Computed values

amorphous InGaZnO4, O atom (neighbours Ga at 1.85 Å (which has 4 O), Ga at 1.87 Å (3 O), Zn at 2.03 Å (4 O); 2.32 Å from the defect) at an O vacancy holding one H (charge -1; as H on metal; the missing O was bonded to 1 In, 1 Ga and 2 Zn; nearest metals Zn at 1.9 Å, Zn at 2.1 Å, In at 2.7 Å, Ga at 2.7 Å and Zn at 3.1 Å)
functional: r²SCAN
remark: such values missed their lab check; a learned potential made the glass; metals trap two of the electrons, and in HSE06 such forms are almost never as stable as charge +1
¹⁷O quadrupolar coupling constant C_Q: 5.68 MHz
EFG tensor asymmetry: 0.28